When the RuNi3Cu2 (11-20) surface (space group No. 156) (7.6 Å thick film) is calculated with DFT-PBEsol, the net magnetic moment μ is 0.31 μB/atom. When a (001) film of WCr2 (about 13 Å thick) is calculated with r²SCAN+SOC (remark: doubtful), the net magnetic moment μ is 0.48 μB/atom. When Zr3VO (space group No. 63) is calculated with DFT-PBEsol, the net magnetic moment μ is 0.28 μB/atom. When the MnPt2Al (110) surface (space group No. 123) (12.1 Å thick film) is calculated with DFT (r2SCAN) (remark: not the ground state), the net magnetic moment μ is 1.11 μB/atom. When the Co2Ni7 (11-20) surface (space group No. 162) (6.4 Å thick film) is calculated with hybrid DFT (HSE06) (remark: doubtful: the run may have ended in a false, metastable or unconverged electronic or spin state), the net magnetic moment μ is 1.11 μB/atom. When the U2O2Te (101) surface (space group No. 139) (3.7 Å thick film) is calculated with DFT (r2SCAN), the net magnetic moment μ is 1.20 μB/atom. When a sheet of CrSeI (space group No. 59) (2 monolayers) is calculated with hybrid DFT (HSE06), the net magnetic moment μ is 1.00 μB/atom. We ran DFT (r2SCAN) on the (010) surface of CuMnBiSe3 (space group P21/m) (7.8 Å film) (remark: not the ground state) and found that its net magnetic moment μ is 0.83 μB/atom. We ran DFT-PBEsol on BaFe2H6 (space group P6/mmm) and found that its net magnetic moment μ is 0.53 μB/atom. When the Mn3Pt (311) surface (space group No. 221) (5.4 Å thick film) is calculated with DFT (r2SCAN), the net magnetic moment μ is 3.29 μB/atom. In the lab, Fe (bcc, Im-3m) shows a saturation moment per atom of 2.2 μB. We ran hybrid DFT (HSE06) on Fe (space group No. 191) and found that its net magnetic moment μ is 3.05 μB/atom. We ran DFT-PBEsol on Fe5Pt2Pd2Ni (space group No. 99) and found that its net magnetic moment μ is 1.62 μB/atom.